Simulation summary

* MoCr2 in Fd-3m: SCAN density of states within about 0.4 eV of the Fermi level 1.226 states/eV per atom